Compound & Space group & Case & Method & Remark & Result \\
\hline
gaseous MeC≡CMe⁺ & - & doublet, cation of: 2-butyne & ωB97X-D3(BJ) & - & zero-point energy 2.207 eV \\
amorphous Si$_3$N$_4$ with surface densities of 4.3 NH$_2$ and 4.3 NH per nm² & - & reaction [C2H3O2]* + MoO2(acac)2 → acac* + [C2H3O2]MoO2(acac) (MoO2(acac)2 = bis(acetylacetonato)dioxomolybdenum) at a full inhibitor layer of acetic acid (bound by AcOH + NH2* → C2H3O2* + NH3; 4.3 per nm²), less one molecule per cell,, 1.16 nm² supercell & rev-vdW-DF2//r2SCAN+rVV10 & not checked against measurements; a higher saddle may lie on the way; a structure isn't fully relaxed; from a constrained structure, not a true saddle; its edge-sharing tetrahedra may be unusually reactive; one patch of a glass that a learned potential made; the slab has a lower form & transition-state energy (relative to the separated reactants) 2.48 eV \\
the gas-phase silylation SiBr4 + Si2H6 → SiH3SiBr3 + SiH3Br & - & - & ωB97M-V//ωB97X-D3(BJ) & not checked against measurements & reaction enthalpy at 298 K -12.4 kJ/mol; Gibbs energy of reaction at 100 °C and 1 bar -18.9 kJ/mol; Gibbs energy of reaction at 200 °C and 1 bar -20.4 kJ/mol; Gibbs energy of reaction at 300 °C and 1 bar -21.7 kJ/mol; Gibbs energy of reaction at 400 °C and 1 bar -23.0 kJ/mol \\
Ag & Fm$\bar{3}$m, cubic & free-standing 0.95 nm thick (111) film, 4 monolayers & PBEsol on rescaled r2SCAN geometries & this method missed its lab check on elements' work functions; may not be converged in k-points & work function 4.64 eV \\